| Compound | Space group | System | Functional | Remark | Energy relative to the zinc blende structure [meV/atom] |
|---|---|---|---|---|---|
| rocksalt beryllium selenide | - | - | MACE-MPA-0 (machine-learned potential) | - | 498.1 |
| ZnS | P6422 | - | r2SCAN+D3(BJ) | - | 176.7 |
| SnGe | P63/mmc | - | r2SCAN meta-GGA | doubtful: it includes the strain energy of another functional's geometry | 279.4 |
| rock-salt InN | Fm-3m | started as Cmcm | DFT-LDA | - | 129.8 |
| rock-salt CdS | Fm-3m | - | PBE+D3(BJ) | - | 53.13 |
| cubic magnesium telluride | Fm-3m | P3221 before optimization | GGA-PBE | doubtful: it includes the strain energy of another functional's geometry | 66.73 |
| hexagonal gallium phosphide | P-6m2 | - | GFN1-xTB (tight binding) | - | 503.5 |
| hexagonal zinc selenide | P6_3/mmc | - | LDA (VWN) | doubtful: it includes the strain energy of another functional's geometry | 275.5 |
| wurtzite aluminum antimonide | - | - | PET-MAD-S 1.6 (machine-learned potential) | - | 6.08 |
| 2H-SiC | P63mc | started as wurtzite | PET-MAD-S 1.6 (machine-learned potential) | - | 12.76 |
| hexagonal aluminum nitride | P-6m2 | - | revPBE+D3(BJ) | - | 723.3 |